First-principles data

HISS gives cubic Ti4Ni3PtGe4 (P-43m, no. 215) a polycrystalline longitudinal sound velocity of 6.194 km/s, an aggregate shear-wave velocity VS of 3.429 km/s and a Debye temperature from elastic constants of 459.3 K.
DFT (PBEsol) predicts that monoclinic Hf3TiRh4Si4 (Pm, no. 6) has a polycrystalline longitudinal sound velocity of 5.818 km/s, an aggregate shear-wave velocity VS of 3.209 km/s and a Debye temperature from elastic constants of 430.8 K.
DFT (PBEsol) gives monoclinic InAl5As6 (C2, no. 5) a polycrystalline longitudinal sound velocity of 5.383 km/s, an aggregate shear-wave velocity VS of 3.008 km/s and a Debye temperature from elastic constants of 347.5 K.
r2SCAN meta-GGA gives monoclinic Co3Ni8 (C2/m, no. 12) a polycrystalline longitudinal sound velocity of 6.207 km/s, an aggregate shear-wave velocity VS of 3.314 km/s and a Debye temperature from elastic constants of 502.1 K.
DFT (PBEsol) predicts that monoclinic Hf3ZrO2 (C2/m, no. 12) has a polycrystalline longitudinal sound velocity of 5.228 km/s, an aggregate shear-wave velocity VS of 3.060 km/s and a Debye temperature from elastic constants of 408.9 K.
PET-OMat-S (machine-learned potential) gives cubic YScPt2 (Fm-3m, no. 225) a polycrystalline longitudinal sound velocity of 3.593 km/s, an aggregate shear-wave velocity VS of 1.236 km/s and a Debye temperature from elastic constants of 154.8 K.
r2SCAN meta-GGA gives orthorhombic YInIr2O7 (Imma, no. 74) a polycrystalline longitudinal sound velocity of 6.215 km/s, an aggregate shear-wave velocity VS of 3.312 km/s and a Debye temperature from elastic constants of 486.3 K.
DFT (PBEsol) predicts that trigonal Sr5PbTe6 (P-31m, no. 162) has a polycrystalline longitudinal sound velocity of 3.418 km/s, an aggregate shear-wave velocity VS of 1.918 km/s and a Debye temperature from elastic constants of 192.1 K.